{"formula": "Li₃AuH₄O₄", "sg": "Cm, monoclinic", "xc": "DFT-PBEsol", "directionally averaged hole effective mass (harmonic mean) [m₀]": 0.461}
{"formula": "AlTaO₄", "sg": "C2/m, monoclinic", "case": "uniaxial [010] strain of -2.25%, laterally clamped", "xc": "DFT-PBEsol", "directionally averaged hole effective mass (harmonic mean) [m₀]": 2.546, "strain energy per atom [meV/atom]": 7.488, "uniaxial stress (tension positive) [GPa]": -8.753}
{"formula": "ZrP₂S₆", "sg": "Fdd2, orthorhombic", "case": "-1.2% (100) biaxial strain", "xc": "DFT-PBEsol", "directionally averaged hole effective mass (harmonic mean) [m₀]": 1.501, "strain energy per atom [meV/atom]": 0.964, "average in-plane stress (tensile positive) [GPa]": -0.435}
{"formula": "Cd₃HgS₄", "sg": "P3m1, trigonal", "case": "uniaxial [112̄0] strain of +2%, laterally clamped", "xc": "DFT-r2SCAN", "directionally averaged hole effective mass (harmonic mean) [m₀]": 0.316, "strain energy per atom [meV/atom]": 2.260, "uniaxial stress (tension positive) [GPa]": 1.635}
{"formula": "CdSnO₃", "sg": "C2/m, monoclinic", "xc": "TPSS", "remark": "doubtful", "directionally averaged hole effective mass (harmonic mean) [m₀]": 1.364}
{"formula": "SiGeO₄", "sg": "P2₁, monoclinic", "xc": "DFT-PBEsol", "remark": "doubtful", "directionally averaged hole effective mass (harmonic mean) [m₀]": 3.413}
{"formula": "HfZr2SnO8", "sg": "I-42m", "xc": "optB88-vdW", "directionally averaged hole effective mass (harmonic mean) [m₀]": 1.528}
{"formula": "CsSrBr₃", "sg": "Pnma, orthorhombic", "xc": "DFT (LDA)", "directionally averaged hole effective mass (harmonic mean) [m₀]": 1.047}